{"compound": "KAuTe2 (potassium gold telluride)", "space_group": "P4/mbm, tetragonal", "system": "(100) facet, 8.0 Å thick", "method": "r2SCAN", "ionization potential [eV]": 5.5}
{"compound": "Sr4RuFe3O12 (strontium ruthenium iron oxide)", "space_group": "P4/mmm, tetragonal", "system": "neutral V_Sr defect, calculated in a cell of 40 atoms", "method": "HSE06", "remark": "doubtful: the cells may be in different spin or electronic states, so their differences needn't come from the stated change", "density of states within about 0.4 eV of the Fermi level [states/eV per atom]": 0.149, "spin polarisation near the Fermi level [%]": 67.03, "net spin moment of the cell [μB]": 30, "largest spin moment on one atom [μB]": 3.768}
{"compound": "CsCl-type AlRu", "system": "Be_Al defect, Be doping level: 3.7%", "method": "HSE06", "density of states within about 0.4 eV of the Fermi level [states/eV per atom]": 0.650}
{"compound": "Ge3Se4Sn3Te2", "space_group": "Cm, monoclinic", "system": "Bi_Te defect (next to 4 Ge and 2 Sn), site fraction 1/6", "method": "r²SCAN-L", "remark": "doubtful: it includes the strain energy of another functional's geometry", "substitution energy [eV]": 1.1}
{"compound": "RbPt2Se3", "space_group": "R-3m", "system": "neutral Rb vacancy, 24-atom cell", "method": "r2SCAN", "mean outward shift of the defect site's first shell of neighbours [Å]": -0.014, "largest shift of a host atom [Å]": 0.081}
{"compound": "H2LaO4Yb", "space_group": "Pm, monoclinic", "method": "MACE-MPA-0+D3(BJ) (machine-learned potential)", "energy of formation [eV per atom]": -2.5}
{"compound": "In2Ga2AlN5", "space_group": "Cm", "system": "neutral N interstitial, 30-atom cell, from the pure elements", "method": "vdW-DF-cx", "remark": "doubtful: it includes the strain energy of another functional's geometry", "defect formation energy [eV]": 3.6}
{"compound": "Ni8SnAs2 (nickel tin arsenide)", "space_group": "P-1, triclinic", "system": "(100) facet, 4.1 Å thick", "method": "PBEsol", "density of states within about 0.2 eV of the Fermi level [states/eV per atom]": 0.892}
{"compound": "CoMnS3 (cobalt manganese sulfide)", "space_group": "P2_1/m, monoclinic", "system": "(010) facet, 8.2 Å thick", "method": "HSE06", "theoretical band gap [eV]": 0.0}
{"compound": "LaCu2GaGe (lanthanum copper gallium germanide)", "space_group": "P4/nmm, tetragonal", "method": "HSE06", "remark": "doubtful: it includes the strain energy of another functional's geometry", "energy of formation [eV per atom]": -0.6}
{"compound": "Cu2MgS4Sb", "space_group": "I-42m, tetragonal", "system": "Au_Cu defect, site fraction 1/8", "method": "rev-vdW-DF2", "remark": "doubtful: the average over energy may be far from the value at the Fermi level itself, and can even change the other way", "density of states within about 0.4 eV of the Fermi level [states/eV per atom]": 0.335}
{"compound": "Li2PtH6 (lithium platinum hydride)", "space_group": "Fm-3m, cubic", "system": "(111) facet, 15.3 Å thick", "method": "r2SCAN", "theoretical smallest direct gap [eV]": 3.823}
{"compound": "CaTiSb2 (calcium titanium antimonide)", "space_group": "R3m, rhombohedral", "system": "Sc_Ca defect, site fraction 1/7", "method": "PBEsol", "substitution energy [eV]": 0.3}
{"compound": "intermetallic TiCo3", "space_group": "R-3m, rhombohedral", "system": "(0001) facet, 6.1 Å thick", "method": "r2SCAN", "remark": "doubtful", "surface energy [J/m²]": 2.3}
{"compound": "Zr3CuAl3Si2 (zirconium copper aluminum silicide)", "space_group": "P-62m, hexagonal", "system": "(10-10) facet, 17.4 Å thick", "method": "HSE06", "work function [eV]": 3.6}
{"compound": "intermetallic Co3Al4", "space_group": "R3m, rhombohedral", "method": "PBEsol", "density of states within about 0.2 eV of the Fermi level [states/eV per atom]": 0.786, "spin polarisation near the Fermi level [%]": -32.03, "largest spin moment on one atom [μB]": 1.370}
{"compound": "intermetallic Rb2In3", "space_group": "I4/mmm, tetragonal", "method": "r2SCAN", "theoretical band gap [eV]": 0.3}
{"compound": "Sc2S3 (scandium sulfide)", "space_group": "R-3, rhombohedral", "system": "neutral V_Sc defect (site 1 of 3), calculated in a cell of 30 atoms", "method": "r2SCAN", "theoretical gap between filled and empty levels [eV]": 0.000}
{"compound": "Hf2CrN3", "space_group": "I4/mmm", "system": "(001) surface, 13.1 Å film", "method": "r²SCAN+rVV10", "work function [eV]": 2.2}
{"compound": "Pt2SSe3", "system": "neutral V_S defect (site 1 of 2) in a sheet, 36 atoms per supercell, pure elements as reference", "method": "r2SCAN", "defect formation energy [eV]": 2.1}
{"compound": "Ba2RuZnN (barium ruthenium zinc nitride)", "space_group": "P4/mmm, tetragonal", "method": "r2SCAN", "lattice constant a [Å]": 5.747, "lattice constant c [Å]": 3.810}
{"compound": "Rh2NiZn3", "space_group": "P-3m1", "system": "(10-10) surface, 7.2 Å film", "method": "HSE06", "remark": "doubtful: it includes the strain energy of another functional's geometry", "surface energy [J/m²]": 2.0}
{"compound": "Ca2CoNi3P4 (calcium cobalt nickel phosphide)", "space_group": "P-4m2, tetragonal", "system": "neutral V_Ca defect, calculated in a cell of 40 atoms", "method": "PBEsol", "density of states within about 0.4 eV of the Fermi level [states/eV per atom]": 0.591, "spin polarisation near the Fermi level [%]": -6.17, "largest spin moment on one atom [μB]": 0.618}
{"compound": "intermetallic MoCo8", "space_group": "I4/mmm, tetragonal", "system": "(101) facet, 12.7 Å thick", "method": "PBEsol", "remark": "doubtful", "mean distance to the nearest neighbour [Å]": 2.392, "distance between the film's outermost nuclei [Å]": 11.37, "shortest distance between two atoms [Å]": 2.330}
{"compound": "CHf2N", "space_group": "P4/nmm, tetragonal", "system": "(110) facet, 11.4 Å thick", "method": "r2SCAN", "theoretical band gap [eV]": 0.0}
{"compound": "InGa3Se4 (indium gallium selenide)", "system": "neutral V_Ga defect (site 1 of 3) in a sheet, calculated in a cell of 32 atoms", "method": "r2SCAN", "remark": "doubtful", "net spin moment of the cell [μB]": 0.488, "largest spin moment on one atom [μB]": 0.020}
{"compound": "AgBi2S3Cl", "space_group": "P21/m", "system": "(010) surface, 9.9 Å film", "method": "PBEsol", "electron affinity [eV]": 4.1}
{"compound": "fluorite-type AuIn2", "system": "Ni_In defect, site fraction 1/16", "method": "SevenNet-0 (machine-learned potential)", "substitution energy [eV]": 1.4}
{"compound": "ZnTe (zinc telluride)", "system": "Cr_Zn defect, site fraction 1/16", "method": "r²SCAN+rVV10", "net spin moment of the cell [μB]": 4, "largest spin moment on one atom [μB]": 3.823}
{"compound": "K2W2O7", "space_group": "P21/c", "system": "(010) surface, 13.7 Å film", "method": "r2SCAN", "theoretical smallest direct gap [eV]": 3.380}
{"compound": "Co3Ge3PdSi", "space_group": "Cm, monoclinic", "system": "(010) facet, 3.6 Å thick", "method": "WC", "theoretical band gap [eV]": 0.0}
{"compound": "Hg2Se2Te3Zn3", "space_group": "R3m, rhombohedral", "system": "(11-20) facet, 6.5 Å thick", "method": "PBEsol+U", "remark": "doubtful: it includes the strain energy of another functional's geometry", "surface energy [J/m²]": 0.3}